Computed values

With DFT-PBEsol, we obtain for B2 RuAl (uniaxially strained by +1.6% along [001]) a lowest optical phonon at the zone centre (negative if imaginary) of 317.4 cm⁻¹.

With DFT-r2SCAN, we obtain for marcasite-type RuSb2 (space group Pnnm) a lowest optical phonon at the zone centre (negative if imaginary) of 93.47 cm⁻¹.